Simulation summary

| Crystal | Space group | System | Functional | Calculated E_gap [eV] |
|---|---|---|---|---|
| TaNbWMo | F-43m | +2.25% uniaxial strain along [001], other dimensions held | HISS | 0.0 |